First-principles data

Formula & Space group & Case & Functional & Remark & Result \\
\hline
BaAuCu & P-6m2 & - & HSE06 & doubtful & density of states within about 0.4 eV of the Fermi level 0.331 states/eV per atom \\
Hf$_2$CuAs$_4$ & P-4m2 & zinc substitutional on copper, 1 in every 4 substituted & r²SCAN+rVV10 & - & density of states within about 0.4 eV of the Fermi level 0.200 states/eV per atom \\
Ge4Si11C & Cm & neutral H interstitial, 32-atom cell & rVV10 & - & density of states within about 0.4 eV of the Fermi level 0.086 states/eV per atom \\
NbV$_3$Rh$_4$In$_2$ & Amm2 & - & vdW-DF-cx & doubtful: the average over energy may be far from the value at the Fermi level itself, and can even change the other way & density of states within about 0.4 eV of the Fermi level 0.835 states/eV per atom \\
V$_4$InAlC$_2$ & P-6m2 & neutral carbon-site vacancy, periodic cell with 32 atoms & GGA-PBEsol & - & density of states within about 0.4 eV of the Fermi level 0.679 states/eV per atom \\
Y$_2$Ir$_3$Ga & P6$_3$/mmc & - & LDA & - & density of states within about 0.4 eV of the Fermi level 0.625 states/eV per atom \\
Pd$_2$Ag$_7$ & P-31m & - & AM05 & doubtful & density of states within about 0.4 eV of the Fermi level 0.362 states/eV per atom \\
CaPtZnAl$_2$ & I4mm & gold substitutional on zinc, 1 in every 9 substituted & GGA-PBEsol & - & density of states within about 0.4 eV of the Fermi level 0.483 states/eV per atom \\
Hf$_3$ZrSe$_4$Te$_4$ & P3m1 & phosphorus substitutional on tellurium (site 2 of 4), 1 in every 12 substituted & optB88-vdW & - & density of states within about 0.4 eV of the Fermi level 0.244 states/eV per atom \\
TiNbMo$_2$Al$_{12}$ & I4/mmm & neutral molybdenum-site vacancy, periodic cell with 32 atoms & GGA-PBEsol & - & density of states within about 0.4 eV of the Fermi level 0.299 states/eV per atom \\
Fe$_8$Al & I4/mmm & neutral aluminum-on-iron antisite (next to 2 Al and 12 Fe), periodic cell with 27 atoms & GGA-PBEsol & - & density of states within about 0.4 eV of the Fermi level 0.903 states/eV per atom; spin polarisation near the Fermi level 15.92 %; largest spin moment on one atom 2.180 μB \\
Fe$_2$Co$_2$Al$_7$ & C2/m & - & MS1 & - & density of states within about 0.4 eV of the Fermi level 0.306 states/eV per atom; spin polarisation near the Fermi level 22.20 %; largest spin moment on one atom 1.118 μB \\
PtTe2 & P-3m1 & Ti substituting for Pt, 16.7% Ti & r²SCAN+SOC & - & density of states within about 0.4 eV of the Fermi level 0.394 states/eV per atom; net spin moment of the cell 0.569 μB; largest spin moment on one atom 0.536 μB; largest orbital moment on one atom, in size 0.012 μB \\
TaRuPtPd & Pmmm & neutral interstitial oxygen atom, periodic cell with 32 atoms & r²SCAN+D3(BJ)-ATM & - & density of states within about 0.4 eV of the Fermi level 0.570 states/eV per atom \\
Hf$_3$NbAl$_2$C$_2$ & P3m1 & - & HISS & - & density of states within about 0.4 eV of the Fermi level 0.236 states/eV per atom \\
Cu10Sn3 & P63/m & As substituting for Sn, 1 in 6 & HSE06 & - & density of states within about 0.4 eV of the Fermi level 0.182 states/eV per atom \\
ZrNb2MoS8 & Imm2 & neutral H interstitial, 24-atom cell & rVV10 & doubtful & density of states within about 0.4 eV of the Fermi level 0.539 states/eV per atom; net spin moment of the cell 0.691 μB; largest spin moment on one atom 0.111 μB \\
La3Ru2Sn7 & P2/m & In substituting for Sn (site 3 of 4), 1 in 14 & HSE06 & - & density of states within about 0.4 eV of the Fermi level 0.492 states/eV per atom \\
Sr$_9$In$_3$O$_2$ & P-3m1 & calcium substitutional on strontium (12-fold site), 1 in every 18 substituted & r²SCAN+SOC & - & density of states within about 0.4 eV of the Fermi level 0.716 states/eV per atom \\
C15 NbCr$_2$ & - & - & GAM & - & density of states within about 0.4 eV of the Fermi level 1.154 states/eV per atom \\
V$_2$MoSe$_6$ & P-1 & tantalum substitutional on molybdenum, 1 in every 4 substituted & HSE06+D3(BJ) & - & density of states within about 0.4 eV of the Fermi level 0.233 states/eV per atom \\
GdPt$_2$Ge$_2$ & P4/nmm & neutral platinum-on-germanium antisite (5-fold site), periodic cell with 30 atoms & GGA-PBEsol & - & density of states within about 0.4 eV of the Fermi level 0.744 states/eV per atom; spin polarisation near the Fermi level -34.25 %; net spin moment of the cell 41.98 μB; largest spin moment on one atom 6.972 μB \\
La5As4S & Fmmm & Al substituting for As (site 1 of 2), 1 in 12 & r²SCAN & - & density of states within about 0.4 eV of the Fermi level 0.286 states/eV per atom \\
IrB & Cmcm & copper substitutional on iridium, 1 in every 16 substituted & r²SCAN & - & density of states within about 0.4 eV of the Fermi level 0.207 states/eV per atom \\